At the HSE06-D3(BJ) on r2SCAN+rVV10 geometries level, a single fluorine atom on a suspended single-layer 1H-WSe2 membrane with one selenium atom missing from its upper side (remark: barely checked against measurements) shows an E(host) + E(free atom) − E(host + atom) at the lowest-energy site of 4.04 eV, an E_ads(½ F2) at the deepest site of -3.29 eV and an energy of the most stable site referenced to the pristine-sheet adatom of -2.79 eV.

According to r2SCAN on HSE06 geometries, a complex of carbon on the silicon site and carbon on the silicon site in 3C-silicon carbide (3C polytype, charge +1, spin 1/2, about Cs symmetry, nucleus: Si with 4 C at 1.87 to 1.90 Å, 1.9 Å from the atom with the most spin, mean of 2 alike) has a Voronoi spin population of the atom of 0.004 electrons.

According to ωB97M-V//r2SCAN+rVV10, the reaction Mg (adatom) + In (top layer) → Mg (top layer) + In (adatom) (incorporation of an adatom) on clean InP(110) (1.47 nm² cell) (remark: not checked against measurements) has an incorporation energy (negative if favorable) of -0.74 eV.

According to r2SCAN on HSE06 geometries, a complex of a zinc-on-aluminum substitution and a carbon-on-aluminum substitution in alpha-alumina (charge +2, spin 1, about C1 symmetry, nucleus: O with 4 Al at 1.86 to 2.03 Å, 2.54 Å from the atom with the most spin) (remark: in a test radical the isotropic part was over 25% off the all-electron value) has a ¹⁷O isotropic hyperfine coupling constant of -7.04 MHz and an anisotropic ¹⁷O hyperfine coupling constant b (A∥ = a + 2b) of -7.43 MHz.

According to rev-vdW-DF2, an ordered monolayer of the amine C10H6F17N (R-NH2 → RNH2*, R = 1H,1H,2H,2H-perfluorodecyl) on bare rutile TiO2(110) (2.09 molecules per nm², 2 per cell) (remark: this kind of calculation missed its lab check; sensitive to the slab's thickness; such changes were mostly too negative) has a ΔΦ (vacuum level shift, no band bending) of -0.75 eV.

According to DD-PBE0, missing oxygen atom in amorphous In-Zn oxide with an In-to-Zn atomic ratio of 1:2 (site mean) (remark: a learned potential made the glass; not checked against measurements; leaves out sites that trap nothing, so probably too deep for the whole film; some of its traps are shallow in r2SCAN, and may ionise in a larger cell) has a (2+/0) thermodynamic transition level below the conduction band edge of -0.01 eV.

According to HSE06, a complex of a nitrogen interstitial and a nitrogen interstitial in aluminum nitride (AlN) (charge -1, spin 1/2, about C1 symmetry, nucleus: N with 4 Al at 1.84 to 2.00 Å, 2.32 Å from the atom with the most spin) has an isotropic ¹⁴N hfcc of 26.4 MHz, a dipolar hyperfine coupling T of ¹⁴N (A∥ = A_iso + 2T) of 5.24 MHz, a CQ(¹⁴N) of 0.60 MHz, an electric field gradient asymmetry parameter of 0.75, a Voronoi spin population of the atom of 0.101 electrons and an atomic s spin population ρs (PAW sphere) of 0.010 electrons.

At the r2SCAN+rVV10 level, the band of the antisymmetric Ir-C stretch of CH bonded to two C and Ir (mixed with the skeletal bend at CH bonded to two C and Ir; rock of CH2 bonded to two C; the higher in wavenumber of 2 such; 2 modes per cell) at the reacting site after the step O-H* + Ir(EtCp)(cod) → O-Ir(cod)* + EtCpH (cod = 1,5-cyclooctadiene) on OH-terminated α-cristobalite SiO2(101) with 4.9 single Si-OH groups per nm² (1.6 nm² supercell) (remark: not checked against measurements; the product may have lower forms) shows a per-cell infrared absorption intensity for light polarized normal to the surface of 0.5 km/mol.

According to DD-r2SCAN, a carbon-on-oxygen substitution in rutile tin dioxide (space group No. 136) (spin state with total moment 0 μB for defect charge +4 and 1 μB for defect charge +3, metastable form of the defect at charge +3) (remark: it has rearranged away from the named sites; one charge is never the lowest (negative U); the same atoms are lower as another defect; an unsure charge correction; from an extrapolated curve; such barriers missed their lab check, and real ones can be far lower) has a classical electron capture barrier at charge +4 from the configuration coordinate diagram of 0.01 eV, a Marcus electron-capture barrier, q = +4 of 0.00 eV and a non-radiative hole-capture barrier by Marcus theory, starting from charge state +3 of 0.99 eV.

According to HSE06-D3(BJ)//r2SCAN+rVV10, the reaction Fe* + 3 F* + Al(CH3)3(g) → Fe vacancy + FeF2(CH3)(g) + AlF(CH3)2(g) at a top Fe atom (originally bonded to 5 F) on fivefold-coordinated site on FeF3(01-12) (surface unit cell of 1.33 nm²) (remark: r2SCAN+rVV10 missed its lab check on which materials etch) has a ΔE_rxn per atom removed (overall reaction) of 3.48 eV.

At the r2SCAN molecular dynamics level, one impact of a neutral 25 eV Ne atom on Si(100)-2×1 fully covered by Cl-Si-Si-Cl dimers (perpendicular incidence, target point 0.1 Å from the highest Si, line 0.75 Å from Cl lying 1.9 Å above the top and 0.10 Å from Si lying at the top, substrate at 0 K, depth zero at the host's highest atom and negative above it) (remark: one trajectory, not a mean) shows an instantaneous penetration depth of the projectile at 0.8 fs of -5.06 angstrom, an instantaneous penetration depth of the projectile at 5 fs of -4.41 angstrom, an instantaneous penetration depth of the projectile at 9.3 fs of -3.76 angstrom, an instantaneous penetration depth of the projectile at 13.9 fs of -3.13 angstrom, an instantaneous penetration depth of the projectile at 16.3 fs of -2.89 angstrom and an instantaneous penetration depth of the projectile at 20.5 fs of -2.63 angstrom.

According to PBEsol, t-Hf0.5Zr0.5O2:Sr (P42/nmc) with 3.12% Sr on the cation sublattice and 1.56% charge-compensating V_O on the O sublattice (epitaxial constraint: polar phase (111), biaxial strain -2%, orientation of lowest energy for this phase, 1 SQS, Zr16Hf15SrO63) (remark: the same calculation in r2SCAN+rVV10 missed its lab check; the tetragonal cell is distorted, and is tetragonal only on average) has a relative energy (polar Pca2_1 film = 0) of 10.6 meV per formula unit.

According to r2SCAN-D4//ωB97X-D3(BJ), gaseous SbMe2(tBu) (name: (tert-butyl)dimethylantimony) (remark: not checked against measurements) has a first vertical ionization energy of 7.86 eV and an adiabatic ionization potential of 7.43 eV.

According to transition-state theory on RPBE with r2SCAN+rVV10's prefactor, a single zirconium adatom at the B-type step edge, with its triangular microfacet, on iridium (111) (remark: the same calculation in r2SCAN+rVV10 missed its lab check on barriers; the prefactor is assumed, and may be tenfold off) has a kex,down per path (T = 25 °C) of 5.5 s⁻¹, a kex,down per path (T = 100 °C) of 1200 s⁻¹, a kex,down per path (T = 250 °C) of 570000 s⁻¹ and a kex,down per path (T = 400 °C) of 1.7e+07 s⁻¹.

According to r2SCAN, F-43m AlAs with [Si_Al] = 1.4×10²¹ cm⁻³ (6.25% of Al sites) (periodic neutral impurities, r2SCAN lattice of the undoped host) (remark: not checked against measurements) has an average linear lattice expansion if the cell were free to relax of -0.208 %, a doping-induced linear strain coefficient β (ε = βN) of -1.52 Å^3 and a calculated Eg(strained) − Eg(unstrained) for the dopant-induced lattice strain alone of -0.009 eV.

According to r2SCAN, lithium in an interstitial position in zinc oxide (ZnO) (charge +1, C3v symmetry, atom: the defect's Li, with 3 O and 6 Zn as neighbours) has an Einstein wavenumber ν̃_E in the stiffest direction with the remaining atoms held fixed of 501 cm^-1, an Einstein-oscillator wavenumber ν̃_E for one atom vibrating along its second-stiffest axis in an otherwise rigid lattice of 491 cm^-1 and a ν̃_E (softest axis, all other atoms fixed) of 397 cm^-1.

According to ωB97M-V//ωB97X-D3(BJ), the gas-phase silylation NbI5 + SiH2Cl2 → Nb(SiHCl2)I4 + HI (remark: not checked against measurements) has a singlet TS enthalpy relative to isolated reactants (T = 298 K) of 88.5 kJ mol⁻¹.

At the LAK on r2SCAN geometries level, an In atom (bonded to 5 O; to 6 O without the defect; 2.29 Å from the defect) at an O vacancy holding one H (charge +1; as H on metal; the missing O was bonded to 3 In and 1 Ga; nearest metals Ga at 1.9 Å, In at 2.2 Å, In at 2.3 Å, In at 2.7 Å and Zn at 3.0 Å) in amorphous indium gallium zinc oxide with an atomic ratio of In:Ga:Zn = 3:1:2 (remark: such values missed their lab check, which had only other elements; a learned potential made the glass) shows a ¹¹⁵In quadrupole coupling C_Q (eQV_zz/h) of 89 MHz.

At the r2SCAN on HSE06 geometries level, La on Zr's site next to Y on Hf's site in HfZrO4 (space group Pc) (polar orthorhombic phase, Hf and Zr in alternate (001) planes, charge -1, spin 1/2, about C1 symmetry, nucleus: O with 1 Hf at 2.06 Å, 1 O at 2.08 Å, 1 Zr at 2.13 Å and 1 La at 2.33 Å, with the most spin) (remark: this charge is never the stable one; in a test radical the isotropic part was over 25% off the all-electron value) shows a ¹⁷O isotropic hyperfine coupling constant of -79.7 MHz and an anisotropic ¹⁷O hyperfine coupling constant b (A∥ = a + 2b) of -81.1 MHz.

At the r2SCAN level, Bi on Ni's site in amorphous Ni60Nb40 (mean over sites) (remark: this method missed its lab check; a learned potential made the glass; only 1 site gave a value; sites were chosen for an easy hop of the host's atom) shows a Q − Q_self for the vacancy hop, with Ni as the self-diffusing atom (barrier difference less binding) of -0.61 eV.

At the PBEsol on rescaled r2SCAN geometries level, a substrate-free layer, 1.09 nm thick, parallel to the (0001) plane of tantalum disilicide (TaSi2) (space group No. 180) (5-monolayer film, J ∥ [11-20], 300 K) (remark: not checked against measurements) shows a Sharvin conductance per unit width of 9.37 G₀/nm, a conductance per unit cross-section in the ballistic limit of 0.666 ×10¹⁵ S/m², a conductance per unit cross section relative to bulk in the ballistic limit of 1.78 and a bulk-normalized conductivity (CRTA, same τ as bulk) of 1.50.

At the PBEsol level, palladium impurity at the CSL Σ3 (112)[1-10] symmetric tilt boundary in face-centred cubic rhodium (one impurity atom per 0.71 nm²) (remark: only its sign in r2SCAN was checked against measurements) shows a Rice-Wang ΔW_sep per solute, no solute migration to a better surface site after cleavage (< 0 embrittling) of -0.13 eV.

At the PBEsol ΔSCF on r2SCAN+rVV10 geometries level, a C atom (in C8H20N2Si; bonded to 3 H and C; 3.1 Å above the adsorbate-free surface's top heavy atom; one of 2 alike) of reacted SiH2(NEt2)2 (split into C8H21N2Si (on Mo) and H (on Mo)) on bare Mo(110) slab (surface coverage 0.65 nm⁻²) (remark: not checked against measurements; other products may be lower) shows a core-level C 1s binding-energy shift (relative to C bonded to 3 H and C in gaseous SiH2(NEt2)2, after adding the adsorbate-free surface's work function) of -0.86 eV.

At the HSE06-D3(BJ)//r2SCAN+rVV10 with a ωB97M-V cluster correction level, the etch step (*N)2(*NH)SiCl + H2O(g) → (*N)2SiCl(OH)···*NH2 (H2O adding across the Si-N back bond (to *NH)) on Cl/NH-terminated β-Si3N4(0001) (6.0 Cl/nm², 6.0 NH/nm²) (1.50 nm² supercell) (remark: r2SCAN+rVV10 missed its lab check on barriers) shows an activation barrier relative to the adsorbed reactants of 1.85 eV and a relative TS energy (separated reactants = 0) of 1.69 eV.